Task: estimate the PBEsol result for the (11-20) surface of Sc2SbS (R3m) (5.6 Å film).
Answer: electronic DOS in a window of about ±0.2 eV centered on the Fermi energy 0.671 states/eV per atom

Task: estimate the PBEsol result for FeRh₂Al₃ (P4/mmm, no. 123).
Answer: ΔE_f -0.86 eV/atom

Task: estimate the LDA result for a 2D sheet of ZrTiSnS₆ (R3, no. 146) (2 layers) (remark: doubtful: the cells may differ in a second way, such as a distortion that only some of them made, so their differences needn't come from the stated change).
Answer: ionisation energy 6.68 eV

Task: estimate the vdW-DF3-opt1 result for a 2D sheet of Al₂Te₅ (C2/m, no. 12) (1 layer).
Answer: ionisation energy 5.06 eV

Q: What does PBEsol give for IrPtTe₆ (R3̄, no. 148)?
A: The bulk modulus B is 83 GPa.

Task: estimate the PBEsol result for a neutral palladium-on-platinum antisite defect (next to 4 Pd, 6 Pt and 2 V) in VPt₄Pd₂ (C2/m, no. 12) (28-atom cell).
Answer: electronic DOS in a window of about ±0.4 eV centered on the Fermi energy 1.012 states/eV per atom

Q: What does PBEsol give for Ca₄Cu₃AgCo₂O₄S₄ (C222, no. 21)?
A: The ΔE_f is -1.38 eV/atom.

Q: What does MACE-MPA-0 (machine-learned potential) give for the (001) surface plane of Sn₂HgBi₂ (P1̄, no. 2) (17.2 Å film)?
A: The surface energy σ is 0.35 J m⁻².

Q: What does rVV10 give for zirconium replacing titanium (next to 3 Se and 3 Te) in Ti₂Pd₃Te₈Se₂ (P3m1, no. 156) (1 in 6)?
A: The electronic DOS in a window of about ±0.4 eV centered on the Fermi energy is 0.643 states/eV per atom.

Q: What does r2SCAN give for a neutral vacant zirconium site (14-fold site) in Zr₆PdBi₂ (P31m, no. 157) (27-atom cell)?
A: The maximum atomic displacement in the host lattice is 0.194 Å.

Q: What does LDA give for the (001) surface plane of IrNiO₄ (P2/c, no. 13) (10.0 Å film)?
A: The total magnetic moment per atom is 0.10 μB/atom.

Task: estimate the r2SCAN+D3(BJ) result for the (001) surface plane of La₅Ga₂ (C2/c, no. 15) (8.7 Å film).
Answer: vacuum work function 2.76 eV

Q: What does HSE12 give for tungsten replacing plutonium in fcc PuH₂ (1 in 8) (remark: not the ground state)?
A: The electronic DOS in a window of about ±0.4 eV centered on the Fermi energy is 0.184 states/eV per atom, the spin polarisation of the electronic states near the Fermi level is 4.15 %, the total spin magnetic moment of the cell is 38.54 Bohr magnetons and the maximum site-projected spin moment is 4.434 Bohr magnetons.

Q: What does r2SCAN give for CoAg (P3m1, no. 156)?
A: The electronic DOS in a window of about ±0.2 eV centered on the Fermi energy is 0.565 states/eV per atom, the mean carrier speed at the Fermi energy is 4.848 10⁵ m/s, the spin polarisation of the electronic states near the Fermi level is -52.90 % and the maximum site-projected spin moment is 2.016 Bohr magnetons.

Q: What does PBEsol give for a neutral vacant uranium site in USn₃ (P4/mmm, no. 123) (32-atom cell, U-rich)?
A: The E_f is 0.89 eV.

Task: estimate the r2SCAN result for Mg₃AuZn₂ (P4/mmm, no. 123).
Answer: electronic DOS in a window of about ±0.2 eV centered on the Fermi energy 0.267 states/eV per atom